Computed values

| Compound | System | Method | Remark | Result |
|---|---|---|---|---|
| bilayer of SnSSe (Se-Sn-S from the bottom) on SnSSe (S-Sn-Se from the bottom) in AbC CbA stacking | atomic planes listed from the bottom, A/B/C for anions and a/b/c for cations | HSE06-D3(BJ) on r2SCAN+rVV10 geometries | not checked against measurements; sensitive to the layer spacing, which this method didn't relax | stacking energy with respect to AbC AcB 128.24 meV per unit cell |
| SnSSe/ZrS2 van der Waals bilayer midway between AbC AcB and AbC BaC stacking, upper SnSSe layer with S facing ZrS2, Se facing vacuum and Sn in between | stacking sequence read from the bottom up, capital letters denote anions, lattice-matched by strain | optB86b-vdW | not checked against measurements; sensitive to the choice of valence shells | stacking energy with respect to AbC AcB 19.53 meV per unit cell; spacing of the atomic planes bounding the van der Waals gap 3.068 angstrom |